First-principles data

We ran PBE+U on Eu3Fe2O5 (C2/m) and found that its formation energy is -2.4 eV per atom.
When B7P3As2Sb2 (R3m) is calculated with WC, the calculated smallest direct gap is 1.221 eV.